Simulation summary

At the an independent-particle absorption spectrum (r2SCAN+rVV10, shifted to HSE06's gap) level, MgV2S4 (Pnnm) shows a maximum theoretical power conversion efficiency (PCE) of a solar absorber layer 30 nm thick of 23.0 %, a computed absorption onset offset E_onset − Eg of 0.04 eV, a birefringence at 589 nm of 1.186 and a n(589 nm) of 3.12.